Formula  Symmetry  Case  Functional  Remark  Result
amorphous InGaZnO4  -  O vacancy holding two H (charge +1; as H2; the missing O was bonded to 2 In and 1 Ga; nearest metals In at 2.1 Å, Ga at 2.3 Å, In at 3.0 Å, Ga at 3.7 Å and Ga at 3.8 Å)  LAK on r2SCAN geometries  not checked against measurements; a learned potential made the glass; it may ionize in a larger cell; this form is never the stable one in HSE06  standard deviation of the whole ESR pattern from In, Ga and H hyperfine splittings 657.6 mT; standard deviation of the whole ESR pattern from In, Ga and H hyperfine splittings (without the nucleus that adds most) 21.3 mT; participation ratio of the spin (as a share of a cell of about 170 atoms) 0.029
molybdenum disilicide  I4/mmm  freestanding 1.17 nm thick membrane with (001) surface orientation, made, atomic layers: 9, termination: Si on Mo (both surfaces), as-cut outer layer spacing: 1.29 Å, adsorbate: F (ordered, top surface), coverage: 9.7 atoms/nm², temperature: 300 K, current direction: [110]  PBEsol on rescaled r2SCAN geometries  not checked against measurements  ballistic conductance per width 5.64 G₀/nm; ballistic conductance per cross-sectional area 0.374 ×10¹⁵ S/m²; ratio to the bulk's ballistic conductance per area 3.07; ratio to the bulk's conductivity (at the same constant relaxation time) 2.26; ratio to the clean film's ballistic conductance (along the same crystal direction) 1.44
BaCu6As2  P4/mmm  r2SCAN-optimized geometry  LAK + Boltzmann transport with a constant relaxation time  the same calculation in r2SCAN missed its lab check on Hall coefficients for a constant mean free path  ordinary weak-field Hall coefficient at 295 K (negative if electron-like) (field along a) 5.02 ×10⁻¹⁰ m³/C; ordinary weak-field Hall coefficient at 295 K (negative if electron-like) (field along c) -5.00 ×10⁻¹⁰ m³/C; ordinary weak-field Hall coefficient at 295 K (negative if electron-like) (averaged over directions) 1.68 ×10⁻¹⁰ m³/C
gaseous Mo(CO)2(CNMe)  -  name: dicarbonyl(methyl isocyanide)molybdenum  B2GP-PLYP-D3(BJ)//ωB97X-D3(BJ)  not checked against measurements; a ground state's spin is unsure  adiabatic ionization energy 7.10 eV